compound & symmetry & case & functional & remark & electron effective mass m* [m₀] & measured \\
\hline
TaScO$_{4}$ & Pc & at a pressure of 12 GPa & TPSS & - & 1.59 & - \\
Li$_{3}$Sb & Fm$\bar{3}$m & biaxially strained by -2.4% in the (111) plane & PBE & - & 0.37 & - \\
GeTe & - & two-dimensional crystal & WC & doubtful & 0.11 & - \\
ZrGa$_{2}$SrO$_{6}$ & R32 & - & PBE & - & 0.73 & - \\
AlLu$_{2}$ScO$_{6}$ & R3 & - & WC & - & 0.60 & - \\
HfTiS4 & P21/m & - & PBE & - & 0.47 & - \\
MnNaO$_{2}$ & P$\bar{1}$ & at a pressure of 4.5 GPa & AM05 & - & 1.30 & - \\
ordered W$_{0.25}$Mo$_{0.75}$Se$_{2}$ & P$\bar{6}$m2 & - & GFN1-xTB (tight binding) & doubtful: it relaxed to a cell whose proportions differ from the given one's by over 8% & 0.99 & - \\
ZnCdSc4Se8 & C2 & - & PBEsol & - & 1.22 & - \\
Cs2LiInCl4 & P4mm & on the lattice of Cs2LiAgCl4 & PBEsol & - & 0.53 & - \\
MoW$_{2}$O$_{9}$ & Cmmm & - & PBEsol & doubtful: the gap is so narrow that the bands may be inverted & 0.22 & - \\
rutile TiO2 & P42/mnm & +1.8% shear strain between [110] and [001] & GFN1-xTB (tight binding) & - & 1.16 & unstrained TiO2 (anatase, I41/amd): electron mass 1 m_e (single crystal) \\